Q: What does HSE12s give for FeCo3Si2 (C2/m) (at 10 GPa)?
A: The net magnetic moment μ is 1.17 μ_B/atom.

Q: What does HSE06+D3 give for C3H9ISn (P21/m)?
A: The computed minimum vertical band gap is 5.239 eV.

Task: estimate the r2SCAN+rVV10 result for Ru8Ge (I4/mmm).
Answer: average DOS within approximately ±0.2 eV of the Fermi level 0.835 states/eV per atom

Q: What does DFT (LDA) give for Ir6LiAl5 (Cmmm) (+1.5% uniaxial strain along [001], other dimensions held)?
A: The average DOS within approximately ±0.4 eV of the Fermi level is 0.211 states/eV per atom.

Q: What does DFT (r2SCAN) give for Ta3W2Nb3 (Imm2) (at 12 GPa)?
A: The average DOS within approximately ±0.2 eV of the Fermi level is 0.957 states/eV per atom.

Task: estimate the vdW-DF3-opt2 result for ScPd5Al4 (P4/mmm).
Answer: atomic volume 14.9 Å^3/atom

Task: estimate the HSE06+D3(BJ) result for C8H20Cl4Se2Sn (P21/c) (at 2 GPa).
Answer: computed minimum vertical band gap 3.735 eV

Task: estimate the CHGNet 0.3.0 (machine-learned potential) result for hexagonal close-packed ruthenium metal.
Answer: lowest zone-centre optic mode frequency (negative when imaginary) 82.38 1/cm